Simulation summary

La$_{6}$RhSe$_{3}$S$_{2}$ (C2/m) by r²SCAN+rVV10 → absorption of a small sphere in water (400 to 700 nm) 19 μm²/μm³, absorption of a small sphere in water (700 to 1350 nm) 16 μm²/μm³
Ti3Mn2Ir (P4/mmm) by DFT-r2SCAN → absorption of a small sphere in water (400 to 700 nm) 8.7 μm²/μm³, absorption of a small sphere in water (700 to 1350 nm) 3.5 μm²/μm³
BaIrZn$_{2}$Sn (P4/mmm) by DFT-r2SCAN → absorption of a small sphere in water (400 to 700 nm) 12 μm²/μm³, absorption of a small sphere in water (700 to 1350 nm) 5.7 μm²/μm³
SrIrZn$_{2}$Ga (P4/mmm) by DFT-r2SCAN → absorption of a small sphere in water (400 to 700 nm) 8.3 μm²/μm³, absorption of a small sphere in water (700 to 1350 nm) 2.8 μm²/μm³
SrZnIn (Pnma) by DFT-r2SCAN → absorption of a small sphere in water (400 to 700 nm) 18 μm²/μm³, absorption of a small sphere in water (700 to 1350 nm) 5.1 μm²/μm³
La6RhZn5 (Immm) by DFT-r2SCAN → absorption of a small sphere in water (400 to 700 nm) 18 μm²/μm³, absorption of a small sphere in water (700 to 1350 nm) 5.5 μm²/μm³
Hf$_{2}$Pd$_{3}$Cu$_{3}$ (R32) by DFT-r2SCAN → absorption of a small sphere in water (400 to 700 nm) 11 μm²/μm³, absorption of a small sphere in water (700 to 1350 nm) 3.2 μm²/μm³
HfPd$_{5}$ (Cmmm) by DFT-r2SCAN → absorption of a small sphere in water (400 to 700 nm) 11 μm²/μm³, absorption of a small sphere in water (700 to 1350 nm) 4.9 μm²/μm³
Ti3Si (Pmmn) by DFT-r2SCAN → absorption of a small sphere in water (400 to 700 nm) 13 μm²/μm³, absorption of a small sphere in water (700 to 1350 nm) 4.5 μm²/μm³
ScCuAuGa (F-43m) by DFT-r2SCAN → absorption of a small sphere in water (400 to 700 nm) 20 μm²/μm³, absorption of a small sphere in water (700 to 1350 nm) 4.0 μm²/μm³
Y$_{3}$GaC$_{3}$ (Pmma) by DFT-r2SCAN → absorption of a small sphere in water (400 to 700 nm) 20 μm²/μm³, absorption of a small sphere in water (700 to 1350 nm) 9.5 μm²/μm³
SrCu$_{4}$Al$_{6}$ (P-6m2) by DFT-r2SCAN → absorption of a small sphere in water (400 to 700 nm) 11 μm²/μm³, absorption of a small sphere in water (700 to 1350 nm) 3.8 μm²/μm³